{"compound": "Mn4Rh4Bi3Sb", "space_group": "P-43m", "method": "mBEEF", "remark": "doubtful: it includes the strain energy of another functional's geometry", "mixing energy relative to MnRhSb and MnRhBi in the F-43m structure [meV per atom]": 0.833}